First-principles data

compound  symmetry  functional  result
GaAl4P5  Cm  PBEsol  a 6.694 Å; cell length b 3.865 Å; length of lattice vector c 15.93 Å
Al2InP3  P3m1, no. 156  PBEsol  a 3.962 Å; length of lattice vector c 9.716 Å; ρ 3.290 g cm⁻³; avg. NN distance rNN 2.390 Å; shortest interatomic distance 2.352 Å
Cs2PdHgI6  I4/mmm  PBE  a 8.673 Å; length of lattice vector c 11.93 Å
PbS2Zn  P63mc, no. 186  rev-vdW-DF2  a 3.891 Å; length of lattice vector c 14.70 Å